Simulation summary

RPA@r2SCAN run on NaLaHfSnO6 (R3) (remark: doubtful: it includes the strain energy of another functional's geometry) finished: alloy formation enthalpy from the R3 parent compounds NaLaSn₂O₆ and NaLaHf₂O₆ = -8.733 meV/atom